Simulation summary

DFT-LDA predicts that tetragonal SnCdO2 (P4/nmm) (on the lattice of SnGeO2) (remark: doubtful) has a density of states within about 0.2 eV of the Fermi energy of 0.130 states/eV per atom.
DFT (PBEsol) predicts that orthorhombic ordered Hf0.4Ti0.6N (Immm) (-1.5% biaxial strain in the (010) plane) has a density of states within about 0.2 eV of the Fermi energy of 0.350 states/eV per atom, an E(ε) − E(0) of 10.61 meV atom⁻¹ and an average in-plane stress (σxx + σyy)/2 (tensile > 0) of -11.34 GPa.